Sc4AsTe2Se in I4/mmm, No. 139; GGA-PBEsol; electronic DOS in a window of about ±0.2 eV centered on the Fermi energy: 0.488 states/eV per atom
Au3Cu2 in R-3m; LDA; electronic DOS in a window of about ±0.2 eV centered on the Fermi energy: 0.284 states/eV per atom
Zr3SeTe5 in P3m1; rev-vdW-DF2; electronic DOS in a window of about ±0.2 eV centered on the Fermi energy: 0.313 states/eV per atom
Pt5ZnP in P4/mmm, No. 123; r²SCAN; electronic DOS in a window of about ±0.2 eV centered on the Fermi energy: 0.420 states/eV per atom
Fe7Al2 in P-3m1, No. 164, at 5 GPa; GGA-PBEsol; electronic DOS in a window of about ±0.2 eV centered on the Fermi energy: 0.899 states/eV per atom; spin polarisation near the Fermi level: -14.70 %; largest single-site spin moment (m_max): 2.216 μ_B; MAE (positive for easy axis): 0.010 meV atom⁻¹; magnetocrystalline anisotropy energy density (positive for an easy axis): 0.151 MJ/m³; orbital magnetic moment of the most magnetic element: 0.046 μ_B
CrNi6Sb in P4/mmm, No. 123, -0.8% uniaxial strain along [110]; GGA-PBEsol; electronic DOS in a window of about ±0.2 eV centered on the Fermi energy: 0.999 states/eV per atom; spin polarisation near the Fermi level: 51.14 %; largest single-site spin moment (m_max): 1.933 μ_B; strain energy per atom: 0.564 meV atom⁻¹; axial stress under uniaxial loading (tensile positive): -2.057 GPa
NbMoS4 in P2/m; GFN1-xTB (tight binding); electronic DOS in a window of about ±0.2 eV centered on the Fermi energy: 0.791 states/eV per atom
A15 V3Si in Pm-3n, No. 223; r²SCAN; electronic DOS in a window of about ±0.2 eV centered on the Fermi energy: 1.442 states/eV per atom
NiAuAgIn2 in P3m1, No. 156, -1% uniaxial strain along [11-20]; GGA-PBEsol; electronic DOS in a window of about ±0.2 eV centered on the Fermi energy: 0.474 states/eV per atom; strain energy per atom: 0.263 meV atom⁻¹; axial stress under uniaxial loading (tensile positive): -0.351 GPa
Y4CdAuZn2 in Pmm2, No. 25; vdW-DF-cx; electronic DOS in a window of about ±0.2 eV centered on the Fermi energy: 0.903 states/eV per atom
Pd4Ag2ZnGa in P4/mmm, on the lattice of Pd4Ag2ZnHg; GGA-PBEsol; electronic DOS in a window of about ±0.2 eV centered on the Fermi energy: 0.290 states/eV per atom; isotropic shear modulus μ (Hill approximation): 44.06 GPa; modulus of elasticity (Hill average): 117.4 GPa; c11: 171.9 GPa; c12: 76.72 GPa; c13: 103.3 GPa
NbIr2Al5 in I4/mmm, No. 139; HSE; electronic DOS in a window of about ±0.2 eV centered on the Fermi energy: 0.058 states/eV per atom; isotropic shear modulus μ (Hill approximation): 112.3 GPa; modulus of elasticity (Hill average): 275.9 GPa; c11: 327.7 GPa; c12: 109.5 GPa; c13: 97.82 GPa
CuCo2Sn2 in Pmma, No. 51, +1.6% biaxial strain in the (100) plane; WC; electronic DOS in a window of about ±0.2 eV centered on the Fermi energy: 0.695 states/eV per atom; spin polarisation near the Fermi level: -18.58 %; largest single-site spin moment (m_max): 0.343 μ_B
Cr5AlSi4 in P4/mmm, No. 123; GGA-PBEsol; electronic DOS in a window of about ±0.2 eV centered on the Fermi energy: 0.958 states/eV per atom; largest single-site spin moment (m_max): 1.792 μ_B
Te in Pm-3m, No. 221; HISS; electronic DOS in a window of about ±0.2 eV centered on the Fermi energy: 0.500 states/eV per atom; average Fermi velocity: 17.50 10⁵ m/s
MgCuF6 in C2/m; r²SCAN; electronic DOS in a window of about ±0.2 eV centered on the Fermi energy: 0.430 states/eV per atom
Sc2AgMg in Cmcm, No. 63; LAK; electronic DOS in a window of about ±0.2 eV centered on the Fermi energy: 0.739 states/eV per atom
InB2NSb2 in P3m1, No. 156; GGA-PBEsol; electronic DOS in a window of about ±0.2 eV centered on the Fermi energy: 0.084 states/eV per atom; isotropic shear modulus μ (Hill approximation): 58.68 GPa; modulus of elasticity (Hill average): 146.7 GPa; c11: 194.3 GPa; c12: 59.35 GPa; c13: 39.15 GPa
1T-SiTe2 in P-3m1, No. 164, +2.4% uniaxial strain along [1-100], other dimensions held; MN15-L; electronic DOS in a window of about ±0.2 eV centered on the Fermi energy: 0.345 states/eV per atom; average Fermi velocity: 4.235 10⁵ m/s
ScZr2In3 in Cmmm; MS2; electronic DOS in a window of about ±0.2 eV centered on the Fermi energy: 0.768 states/eV per atom
In3GaBSb5 in R3m, No. 160, -2% uniaxial strain along [0001]; GGA-PBEsol; electronic DOS in a window of about ±0.2 eV centered on the Fermi energy: 0.096 states/eV per atom; strain energy per atom: 3.413 meV atom⁻¹; axial stress under uniaxial loading (tensile positive): -1.761 GPa
Ag5Sn in Amm2, No. 38; optB86b-vdW; electronic DOS in a window of about ±0.2 eV centered on the Fermi energy: 0.286 states/eV per atom
double perovskite Ba2CdReO6; AM05; electronic DOS in a window of about ±0.2 eV centered on the Fermi energy: 0.523 states/eV per atom; spin polarisation near the Fermi level: 75.37 %; largest single-site spin moment (m_max): 0.712 μ_B
Y2Hf3N4 in P-3m1, No. 164, on the lattice of Sc2Hf3N4; HSEsol (remark: doubtful); electronic DOS in a window of about ±0.2 eV centered on the Fermi energy: 0.229 states/eV per atom